Calculated properties

Crystal  Space group  Functional  Ti 3d PDOS per atom integrated over occupied states  DOS-weighted average of E − E_F over occupied Ti 3d states [eV]  V 3d PDOS per atom integrated over occupied states  DOS-weighted average of E − E_F over occupied V 3d states [eV]  C 2p PDOS per atom integrated over occupied states  DOS-weighted average of E − E_F over occupied C 2p states [eV]
TiVCP  P3̄m1  r²SCAN  2.9  -2.98  3.9  -3.09  3.4  -4.03